Computed values

Task: estimate the PBEsol+D3(BJ) result for hexagonal Cs3IBr2 (No. 187) (remark: without LO-TO splitting).
Answer: top zone-centre optical mode 106 1/cm

Task: estimate the LDA result for orthorhombic Sb4Se3S3 (No. 31) ((010) in-plane biaxial strain of -0.8%).
Answer: orientationally averaged effective hole mass (harmonic average) 0.910 m_0, strain energy 0.869 meV atom⁻¹ and ⟨σ∥⟩ (tension positive) -0.710 GPa